Simulation summary

Formula & Symmetry & System & Functional & Result \\
\hline
Nb-W-Mo compound Nb2WMo6 & C2/m & - & GAM & DOS within ~0.2 eV of E_F 0.492 states/eV per atom \\
platinum tantalum selenide (PtTaSe4) & C2/m & - & rev-vdW-DF2 & DOS within ~0.2 eV of E_F 0.553 states/eV per atom \\
Cd2OSe & P4/nmm & with the lattice vectors of Ca2OSe & PBEsol & DOS within ~0.2 eV of E_F 0.204 states/eV per atom \\
Ir-Cu-Al compound Ir2CuAl4 & R-3m & - & PBEsol & DOS within ~0.2 eV of E_F 0.261 states/eV per atom \\
Sc2W & I4/mmm & - & rMS-RPBEl & DOS within ~0.2 eV of E_F 1.498 states/eV per atom; average electron speed at the Fermi level 3.130 10⁵ m/s \\
Co2AgCuAl6 & P3m1 & at 6 GPa & AM05 & DOS within ~0.2 eV of E_F 0.357 states/eV per atom \\
Cr-Co compound Cr8Co & I4/mmm & [100] axis strained by +2.4%, remaining dimensions unchanged & PBEsol & DOS within ~0.2 eV of E_F 0.997 states/eV per atom; spin polarization P close to the Fermi level 14.17 %; maximum site-projected spin moment 1.352 μB; strain energy 8.599 meV/atom; uniaxial stress (+ tensile, − compressive) 10.01 GPa \\
Cu2RhCo4Ni & P4/mmm & on the lattice of Ir2RhCo4Ni & HLE17 & DOS within ~0.2 eV of E_F 0.801 states/eV per atom; spin polarization P close to the Fermi level -67.74 %; maximum site-projected spin moment 1.825 μB \\